Within HSE06-D3(BJ)//r2SCAN+rVV10 with a CCSD(T) cluster correction, the etch step (*Ge)SiHF2 + H2O(g) → *GeH + SiHF2(OH)(g) (H2O breaking the last Si-Ge back bond) on H-Ge(111) surface with each top Ge atom singly terminated (simulation cell of 1.25 nm²) (remark: r2SCAN+rVV10 missed its lab check on barriers) is found to have an activation barrier (from the adsorbed state) of 1.24 eV, a transition-state energy (relative to the separated reactants) of 1.06 eV, a reverse barrier (from the adsorbed products) of 2.14 eV and an overall barrier (largest rise from any state to a later one, desorption included) of 1.24 eV.
The reaction SiHCl(g) → SiHCl* (addition to dangling bonds; the Si atom bridges the two sites) at two neighbouring rebonded atoms at a step's foot (bare Si and bare Si) on otherwise H-covered Si(001)-2×1 with rebonded SB steps (4.73 nm² cell) was studied in r2SCAN+rVV10 (remark: this method missed its lab check on barriers; a spin crossing wasn't calculated; no saddle was found; the barrier from the intact adsorbed state is unknown), where its activation barrier (from the start of the path) equals 0.00 eV.
Within RPBE//r2SCAN+rVV10, the reaction Mo(NMe2)4 → C8H23MoN4* + H* (by C-H scission; Mo(NMe2)4 = tetrakis(dimethylamido)molybdenum) on clean Cu(111) surface (A = 0.88 nm² per cell) (remark: r2SCAN+rVV10 missed its lab check on barriers; crowded by its periodic images) is found to have an activation barrier (from the adsorbed state) of 0.56 eV and a transition-state energy (relative to the separated reactants) of 2.45 eV.
Within rev-vdW-DF2//r2SCAN+rVV10, the etch step (*N)2SiF2 + HF(g) + H2O(g) → (*N)SiF3 + *NH + H2O(g) (HF breaking the Si-N back bond, with H2O as the proton's relay; once the site has reacted with 1 HF) on amorphous Si$_3$N$_4$ surface with 4.3 F/nm² and 4.3 NH/nm² (Si site, starting coordination 2 F (1.58, 1.58 Å) + 2 N (1.72, 1.74 Å), rupture of the 1.72 Å bond, lateral cell area 1.16 nm²) (remark: r2SCAN+rVV10 missed its lab check on barriers; its edge-sharing tetrahedra may be unusually reactive; one patch of a glass that a learned potential made; one site of one small amorphous model; the saddle covers only part of the step; the surface is metastable, as it has a lower form) is found to have an activation barrier (from the adsorbed state) of 1.15 eV, a transition-state energy (relative to the separated reactants) of 0.03 eV and a reverse barrier (from the adsorbed products) of 1.39 eV.